Benchmark for cubic perovskite KNbO3

C44: calculated: PBE0 106 GPa; MS2 98.4 GPa; HSE06+D3 107 GPa; PBE 92.9 GPa; rev-vdW-DF2 94.6 GPa; B3LYP 103 GPa; LAK 100 GPa; RPBE 91.9 GPa; r2SCAN 101 GPa; LDA 95.7 GPa; PBE+D3 93.9 GPa; PBEsol 94.99 GPa; HSE06 106 GPa; r²SCAN0 111 GPa | experiment: 90 GPa (cubic perovskite)